DFT results

Q: What does r2SCAN give for Mo₂HfSi₆ [C222, orthorhombic]?
A: The unit-cell parameter a is 4.804 Å, the lattice parameter b is 8.156 Å, the cell parameter along the c axis is 6.514 Å, the density is 7.012 g/cm^3 and the mean nearest-neighbour (NN) spacing is 2.550 Å.

Q: What does rev-vdW-DF2 give for MoSeS (molybdenum sulfide selenide) [P3̄m1, trigonal] (-0.8% biaxial strain in the (0001) plane) (remark: doubtful)?
A: The electron band mass is 0.67 m_0.

Q: What does PET-OMAD-S+D3(BJ) (machine-learned potential) give for TiZrN₂I₂ [Pmm2, orthorhombic]?
A: The bulk modulus is 57 GPa.

Q: What does PBEsol give for GePbCSn [P3m1, trigonal]?
A: The volume is 22 Å³ per atom.

Q: What does GFN1-xTB (tight binding) give for Ga₃InO₆ [Cm, monoclinic] (+1.5% biaxial strain in the (001) plane)?
A: The volume is 12 Å³ per atom.

Task: estimate the PBEsol result for L10 GaTi (-2.4% biaxial strain in the (001) plane) (remark: without LO-TO splitting).
Answer: highest-frequency Γ mode without LO–TO splitting 276 cm-1

Task: estimate the MACE-MPA-0 (machine-learned potential) result for LaVO3 [R-3c] (+3% shear strain between [11-20] and [1-100]) (remark: doubtful: the cells may differ in a second way, such as a distortion that only some of them made, so their differences needn't come from the stated change).
Answer: strain energy -0.557 meV atom⁻¹ and shear stress 1.530 GPa

Q: What does PBEsol+D3(BJ) give for Ga₂TlP₃ [I4̄m2, tetragonal] (remark: doubtful: it includes the strain energy of another functional's geometry)?
A: The formation enthalpy is -0.1 eV per atom.

Q: What does r²SCAN0 give for Cs2TeSe2 [Cmc21] (-0.8% uniaxial strain along [010])?
A: The calculated bandgap is 2.4 eV.

Q: What does PET-MAD-S 1.6 (machine-learned potential) give for Cd2SeTe [P-4m2]?
A: The energy relative to the P3̄m1 phase is -138.6 meV atom⁻¹.

Q: What does r2SCAN give for MoHfO₄ [P4/mmm, tetragonal] (remark: not the ground state)?
A: The calculated bandgap is 1.2 eV.

Q: What does PBE give for Ca2HfGeO6 [P4/mmm] (on the lattice of Ca2TiGeO6)?
A: The calculated direct band gap is 3.042 eV.

Experiment gives ZnS (P63mc) a = 3.82, c = 12.48 Å (4H). Experiment gives ZnS (wurtzite, P63mc) a density of 4.03 g/cm³.
Task: estimate the PBE result for 4H-zinc sulphide (started as P63mc (form 2)).
Answer: density 4.006 g/cm^3, mean nearest-neighbour (NN) spacing 2.358 Å, unit-cell parameter a 3.848 Å, cell parameter along the c axis 12.60 Å and shortest interatomic distance involving Zn 2.357 Å

Q: What does HSEsol give for Cs2ClBr [P4mm]?
A: The calculated bandgap is 5.4 eV.

Task: estimate the revTPSS result for WMoO5 [Amm2].
Answer: density of electronic states g(E) within roughly 0.2 eV on either side of the Fermi level 0.302 states/eV per atom

Q: What does PW91 give for Sn₂Cu₂AuAg₃ [Pm, monoclinic] (+3% biaxial strain in the (010) plane, other dimensions held) (remark: doubtful)?
A: The strain energy is 17.29 meV atom⁻¹.